compound  system  theory  remark  result
monolayer of Ga2SSe2 adopting the α-In2Se3 structure, layer sequence Se–Ga–Se–Ga–S from top to bottom  top-tetrahedral reversed form strained to the lattice of the bottom-tetrahedral polar form  PBEsol with spin-orbit coupling  not checked against measurements  theoretical energy gap 1.12 eV
wurtzite-type AlN with magnesium substituted on 8.33% and vanadium on 4.17% of the cation sites  fully relaxed, one Al42Mg4V2N48 SQS, uniform switching through the layered hexagonal (P6_3/mmc) structure  HSE06 on r²SCAN+rVV10 geometries  -  theoretical energy gap (at the transition state) 1.53 eV
wurtzite-type GaN with lithium substituted on 4.17% and tantalum on 4.17% of the cation sites  zero stress, one Ga44Li2Ta2N48 special quasirandom structure (SQS)  DFT-PBEsol  the same calculation in HSE06 missed its lab check  theoretical energy gap (counting any defect levels) 1.68 eV
polar orthorhombic ZrO2 (space group Pca2₁)  (011) film, biaxial strain ε = -3%, lowest-lying unconstrained +P to −P path found, 32 f.u.  HSE06 on r²SCAN+rVV10 geometries  -  theoretical energy gap (at the transition state) 5.36 eV